Simulation summary

Formula; Space group; System; Functional; Remark; Result
ZrTiSi4; Amm2, no. 38; ε_biax = +0.5% in the (001) plane; PET-MAD-S 1.6 (machine-learned potential); -; "E_strain 0.712 meV/atom; ⟨σ∥⟩ (tension positive) 1.463 GPa"
HfTi3O8; Cmmm, no. 65; under uniaxial strain of +1% in the [100] direction; GGA-PBE; doubtful; me* 0.91 m_e
AgInOS; R3m; -; GGA-PBEsol; -; lowest Γ-point phonon frequency excluding acoustic modes (imaginary reported as negative) 58.70 1/cm
Ru3IrO8; Cmmm, no. 65; ε_biax = -2% in the (010) plane; GFN1-xTB (tight binding); -; "E_strain 8.518 meV/atom; ⟨σ∥⟩ (tension positive) -6.151 GPa"